First-principles data

crystal	case	functional	remark	result
amorphous InGaZnO4 with a low mass density of 5.24 g cm⁻³	Ga atom (with a share of the trapped electrons; neighbours O at 1.85, 1.91 and 1.93 Å; nearest metal In at 2.60 Å; 2.54 Å from the defect) at interstitial H (charge -1; as a hydroxyl; nearest metals Ga at 2.5 Å, In at 2.6 Å, In at 2.8 Å, In at 2.8 Å and In at 3.1 Å)	LAK on r2SCAN geometries	such values missed their lab check; a learned potential made the glass; metals trap two of the electrons, and in HSE06 such forms are almost never as stable as charge +1	C_Q (e²qQ/h) of ⁷¹Ga -28.0 MHz; asymmetry parameter η of the electric field gradient tensor 0.47
glassy Ga2O3	Ga atom (bonded to 4 O and 1 H; to 5 O without the defect; 2.01 Å from the defect) at an O vacancy holding one H (charge +1; as H on metal; the missing O was bonded to 3 Ga; nearest metals Ga at 1.7 Å, Ga at 2.0 Å, Ga at 2.0 Å, Ga at 2.9 Å and Ga at 3.1 Å)	HSE06 on r2SCAN geometries	such values missed their lab check; a learned potential made the glass	C_Q (e²qQ/h) of ⁷¹Ga 14.4 MHz